{"compound": "AsSbSeTe2", "system": "2D sheet", "method": "PET-OMAD-S (machine-learned potential)", "average in-plane Young's modulus Y_2D [N/m]": 38.32}
{"compound": "MoSeTe", "system": "sheet", "method": "DFT (r2SCAN)", "average in-plane Young's modulus Y_2D [N/m]": 95.65}